Calculated properties

crystal; symmetry; case; functional; remark; result
amorphous indium gallium zinc oxide with an atomic ratio of In:Ga:Zn = 3:1:1; -; "In atom (bonded to 6 O; 2.60 Å from the defect) at interstitial H (charge -1; as a hydroxyl; nearest metals Ga at 2.4 Å, Zn at 2.5 Å, In at 2.6 Å, In at 2.8 Å and In at 2.9 Å)"; LAK on r2SCAN geometries; "such values missed their lab check, which had only other elements; a learned potential made the glass; it may ionize in a larger cell; metals trap two of the electrons, and in HSE06 such forms are almost never as stable as charge +1; includes a lasting rearrangement of the glass"; QCC C_Q for In-115 -247 MHz
tetragonal Ru₂Al₃; I4/mmm; C at a vacancy of Al near Al on Ru's site; LAK + defect scattering theory; not checked against measurements; Δρ0,avg/c in the dilute limit 49.3 μΩ cm per at.%
non-polar orthorhombic (Pbcn) HfO2 with S on 6.25% of the anion sites; -; stress-free, Hf32O60S4 cell; r2SCAN+rVV10; not checked against measurements; "shortest cell edge in the pseudocubic setting 5.004 Å; middle pseudocubic lattice parameter 5.245 Å; largest pseudocubic lattice parameter 5.698 Å"
hexagonal vanadium aluminum carbide; P6₃/mmc; Rh_Al defect; PBEsol on r2SCAN geometries; not checked against measurements; solution energy of Rh relative to bulk Rh and bulk Al 0.16 eV
the gas-phase dissociative ionization e⁻ + V(vinyl)4 → V(vinyl)3⁺ (rearranged) + C2H3 + 2 e⁻; -; -; PBE0-D3(BJ)//ωB97X-D3(BJ); not checked against measurements; thermodynamic threshold (T = 0 K) 8.65 eV
bulk Cu2O; Pn-3m; etch reaction 1/2 Cu2O(s) + HCl(g) + 2 NH3(g) → CuCl(NH3)2(g) + 0.5 H2O(g); HSE06-D3(BJ)//r2SCAN+rVV10; only r2SCAN+rVV10 has a lab check's verdict; overall reaction energy per removed atom -0.49 eV
cubic cobalt; Fm3̄m; densely packed, square-faceted A step on the (111) facet, unreconstructed, one layer high, from the vicinal (223) surface with terraces 9.9 Å wide; LDA on rescaled PBEsol geometries; the same calculation in r2SCAN+rVV10 missed its lab check; "ledge formation energy per edge repeat unit 565 meV; step formation energy β per unit length 233.3 meV/Å"
sapphire (alumina); -; Hg_Al defect, net spin 0 μB at charge -1 and 1 μB at charge -2; HSE; such values missed their lab check; luminescence band width at 0 K for capture of a hole by the defect with charge -2 0.68 eV
amorphous indium gallium zinc oxide with an atomic ratio of In:Ga:Zn = 2:3:1; -; "O atom (bonded to 2 Ga and 1 Zn; 3.65 Å from the defect) at interstitial H (charge +1; as a hydroxyl; nearest metals Zn at 2.3 Å, Ga at 2.6 Å, In at 2.6 Å, In at 2.7 Å and Ga at 2.9 Å)"; r²SCAN; "not checked against measurements; a learned potential made the glass; without the cell's charged background, about 0.2 eV higher per unit of positive charge; with the core hole its sign may differ"; "O 1s binding energy shift without final-state effects, relative to the O average in the defect-free film -0.03 eV; initial-state contribution to the O 1s binding energy shift, referenced to the same atom with no defect present 0.14 eV"
amorphous InGaZnO₄ quenched at 270 K/ps; -; hydroxyl's O at interstitial H (charge +1); r2SCAN with a full core hole; "such values missed their lab check; a learned potential made the glass; some sites include a lasting rearrangement of the glass"; "O K-edge absorption centroid shift relative to the same atom without the defect, averaged over 36 sites 0.90 eV; defect-induced shift of the O K-edge XAS centroid for the same atom (lowest of 36 sites) 0.32 eV; shift in the centre of gravity of the O K-edge absorption with respect to the same atom in the absence of the defect, maximum across 36 sites 1.53 eV; SD (1σ) of the shift in O K-edge XANES centroid energy over 36 sites 0.28 eV; site-averaged oxygen K-edge X-ray absorption centroid shift (7 sites bonded to 2 indium and 1 zinc atoms, each referenced to the same atom without the defect) 0.87 eV; site-averaged oxygen K-edge X-ray absorption centroid shift (4 sites bonded to 1 indium and 1 gallium atoms, each referenced to the same atom without the defect) 1.09 eV"
anatase TiO₂(001) with 3.1 HCl per nm² adsorbed on the clean surface; -; removal of one surface atom as H2O(g), 1.28 nm² cell; r2SCAN+rVV10; "not checked against measurements; a rebuilt layer, which a real surface needn't reach; an upper bound; the starting surface has a lower form"; lowest-energy removal cost among the sites examined, any ligands taken off the surface 1.27 eV
non-crystalline In-Ga oxide of metal composition In:Ga = 2:1; -; In atom (bonded to 6 O at 2.10 to 2.30 Å), defect-free, quenched sample 5; LAK on r2SCAN geometries; "such values missed their lab check, which had only other elements; a learned potential made the glass"; QCC C_Q for In-115 -147 MHz
dissociation of adsorbed ScI₃ into adsorbed ScI₂ and I on Al/Sc-terminated Al₃Sc(111) at a preadsorbed Sc coverage of 10.3 nm⁻²; -; 1.16 nm² cell; optB88-vdW//rev-vdW-DF2; "the same calculation in rev-vdW-DF2 missed its lab check on clean surfaces' barriers; an adsorbed state may be short-lived; it may split as it lands; the saddle has no imaginary mode on a rigid slab"; barrier height from the adsorbed reactant to the transition state 0.15 eV
In on the P sublattice near the interface of an In₀.₅Ga₀.₅As film pseudomorphic to InP(001); -; 8.1 Å into the InP from interface 1, at a site bonded to 4 In; HSE; one site in one model; "total spin magnetisation in charge state 0 2 Bohr magnetons; nearest-neighbour distance of the In atom (In–In), q = 0 2.696 Å; net atomic charge on the In atom from IAO population analysis, charge state 0 -0.18 e; Hirshfeld spin moment of the In atom carrying the most spin, charge state 0 0.54 Bohr magnetons"
non-crystalline SiO₂ bearing 4.1 surface OH groups per nm²; -; "reaction O-H* + O-SnMe3* → (O)2SnMe2* + CH4 (later ligand exchange; following O-H* + SnMe4 → O-SnMe3* + CH4; the grafted Sn is bonded to one O of the surface), 1.45 nm² cell"; RPBE//r2SCAN+rVV10; "r2SCAN+rVV10 missed its lab check on barriers; may be largely strain; one patch of a glass that a learned potential made"; "energy barrier 1.79 eV; reverse activation barrier Ea,r with respect to the adsorbed products 1.94 eV"
zinc-blende AlP; F-43m; interstitial Mg, charge +2, no free-carrier scattering, 1e20 defects/cm³; r2SCAN + T-matrix and Boltzmann transport; "this method missed its lab check on dopants that give free carriers; the defect's scattering is probably a little low"; "κ_lat at 300 K with boundary scattering (L = 20 nm) 10.5 W/mK; κ_lat at 300 K with boundary scattering (L = 100 nm) 21.8 W/mK; κ_lat at 300 K with boundary scattering (L = 1000 nm) 41.5 W/mK"
an O vacancy in amorphous In-Sn oxide (In:Sn = 9:1); -; Fermi level at the conduction band minimum, against ½O2; HSE06 (relaxed in HSE06); "a learned potential made the glass; not checked against measurements"; standard deviation of the formation energy over sites, charge state +2 0.64 eV
B-O bond-breaking reaction in wet etching of borosilicate glass (modeled as a B(OH)F-OSi(OH)₃ cluster) by aqueous H₂F₃⁻; -; 3 further explicit waters, etchant at 1 mol/L, associative path; ωB97M-V/SMD//B3LYP-D4; "this method missed its lab check; rough, as its top isn't a saddle"; "activation free energy at 25 °C (largest rise from the reactants or any earlier minimum, on or off the pathway) 39.5 kJ/mol; log10 k (Eyring, per bond, k in s⁻¹, 25 °C, 1 M etchant) 5.9"
the aqueous oxidation of the Ge-Ge bond of GeH2(OH)-GeH3 (a cluster model of germanium) by H2O2 with NH3; -; 3 further explicit waters, etchant at 1 mol/L, its parts already together, one-step oxidation; ωB97M-V/SMD//B3LYP-D4; this method missed its lab check; "ΔEel(separated reactants → reactant complex) -36.0 kJ/mol; electronic energy of the transition state relative to the separated reactants (2 Ge-O bonds form, Ge-Ge breaks, O-O breaks and H transfer) 50.3 kJ/mol; ΔE_elec of the product complex vs. separated reactants -412.9 kJ/mol"
non-crystalline In-Zn oxide of metal composition In:Zn = 5:1; -; Zn atom (bonded to 4 O at 1.91 to 2.09 Å), defect-free, quenched sample 3; LAK on r2SCAN geometries; "such values missed their lab check; a learned potential made the glass"; nuclear quadrupole coupling constant C_Q of ⁶⁷Zn -25.7 MHz
Si on Mo's site in a stack of monoclinic HfO2(010) between Mo(110) electrodes; -; in the electrode's outer plane at interface 1, at a site bonded to 10 Mo + 1 O, 9.4×10¹³ per cm²; HSE; one site in one model; qB(Si), the net Bader charge -0.52 e
w-aluminum nitride; -; Zr_Al-Nᵢ associate, charge -1, spin 1/2, about C1 symmetry, nucleus: Al with 5 N at 1.93 to 2.01 Å, 3.76 Å from the atom with the most spin; r2SCAN on HSE06 geometries; "this charge is never the stable one; the isotropic part lacks core polarization"; "isotropic ²⁷Al HFCC 10.5 MHz; ²⁷Al dipolar hyperfine coupling b (A∥ = a_iso + 2b) 4.58 MHz"
zinc cluster (n = 5) on a bare RuO₂(110) substrate; -; lowest form found, unreacted with the surface; RPBE; "the same calculation in r2SCAN+rVV10 missed its lab check; the slab's magnetism may be an artefact"; "energy released per atom when isolated adatoms aggregate into the cluster (positive if exothermic) 0.32 eV; energy cost of splitting off one atom as an isolated adatom 0.28 eV; excess energy per atom relative to the bulk metal -0.09 eV; cohesive energy per atom of the adsorbed cluster, including its bonding to the surface, vs. free atoms (positive = bound) 0.83 eV; reaction energy for dissociation into adsorbed fragments of 3 and 2 atoms -0.47 eV"
wurtzite gallium nitride; P6₃mc; Auᵢ defect, charge +2, spin 1/2, about Cs symmetry, nucleus: Ga with 4 N at 1.90 to 2.01 Å and 1 Ga at 2.73 Å, 5.69 Å from the atom with the most spin; HSE; the isotropic part lacks core polarization; "smallest-magnitude principal value of the ⁶⁹Ga hyperfine tensor -4.02 MHz; ⁶⁹Ga principal hyperfine coupling constant (second largest in magnitude) -4.51 MHz; largest-magnitude principal value of the ⁶⁹Ga hyperfine tensor -5.35 MHz"
isolated Ag adatom at the B-type step (triangular microfacet) on Ru(0001); -; -; RPBE; the same calculation in r2SCAN+rVV10 missed its lab check on metal adatoms; adatom binding energy at the foot of the step, relative to the free atom (negative if bound) -2.360 eV
second intermediate in the aqueous oxidation of the Ge-Si bond of Ge(SiH3)2(OH)-SiH3 (a cluster model of SiGe) by H2O2 with F⁻; -; "3 further explicit waters, etchant at 1 mol/L, its parts already together, multistep oxidation; at this point: with the bond broken and nothing in its place"; ωB97M-V/SMD//B3LYP-D4; -; "Wiberg bond order between the central Ge and the leaving Si 0.25; IAO-derived charge of the germanium center -0.03 e; q_IAO(leaving Si) 1.00 e"
bare NiSi(010), in the setting Pnma, whose b is the shortest axis; -; Cl atom (bonded to Si and Ni of the surface) of reacted NbCl5 (split into Cl3Nb (on Ni and Si), Cl (on Si) and Cl (on Ni and Si)), coverage 0.89 per nm²; PBEsol ΔSCF on r2SCAN+rVV10 geometries; "not checked against measurements; the thin slab distorts; the surface is metastable, as it has a lower form; other products may be lower"; ΔEB(Cl 2p3/2) + Φ(adsorbate-free surface), relative to the average over 5 Cl bonded to Nb in gaseous NbCl₅ -2.79 eV
elementary step Rh(CH₂CHCH₂)(CO)₂* → Rh(CO)₂* + CH₂CHCH₂* on RhAl(110) (Al/Rh termination) precovered with 5.9 CH₃ per nm²; -; 1.01 nm² cell; rev-vdW-DF2; "this method missed its lab check on clean surfaces' barriers; the barrier may be too high, as the path starts above the reactants' lowest state; the layer rearranges into a higher form than its reference, and a lower one may exist; the saddle is mainly another motion than the bond's breaking"; "barrier height from the adsorbed reactant to the transition state 1.85 eV; TS energy vs. gas-phase reactant -0.32 eV; ΔΔE_TS (covered − clean, each vs. gas phase) 2.11 eV"
B2H6 adsorbed on fluorinated bixbyite Y2O3(111), with 3.1 bridging F per nm²; -; coverage 0.52 per nm², reacted: 1 of its B on 1 O and 1 Y, 1 of its B on 1 Y, 2 of its H on 1 Y, rearranged, and in the adsorbate 1 B-H bond opened; RPBE-D3//r2SCAN+rVV10; "not checked against measurements; other products may be lower"; reactive adsorption energy E_ads vs. gas-phase adsorbate (more negative = stronger binding) -1.61 eV
silicon dangling bond with two O back-bonds and one Si back-bond near the SiO₂/Si(001) interface (model no. 2); -; 0.9 Å into the amorphous SiO2 from interface 1, total charge 0, reaction: Si-F + H2O → Si-OH + HF; RPBE; "one path at one site in one model; not checked against measurements"; Ea (forward) 1.53 eV
non-crystalline Ga-Zn oxide of metal composition Ga:Zn = 2:1; -; "Ga atom (neighbours O at 1.88, 1.90, 1.97 and 2.01 Å; H at 1.65 Å; nearest metal Ga at 2.94 Å; 1.65 Å from the defect) at an O vacancy holding one H (charge +1; as H on metal; the missing O was bonded to 2 Ga and 1 Zn; nearest metals Zn at 1.7 Å, Ga at 1.8 Å, Ga at 3.1 Å, Ga at 3.3 Å and Ga at 3.3 Å)"; HSE06 on r2SCAN geometries; "such values missed their lab check; a learned potential made the glass"; "quadrupole interaction constant C_Q of the ⁷¹Ga nucleus -10.7 MHz; electric field gradient asymmetry parameter 0.60"
isolated Pd adatom on single-layer MoSe₂; -; -; r2SCAN+rVV10; this method missed its lab check on barriers; lowest-barrier direction's hop activation energy 0.423 eV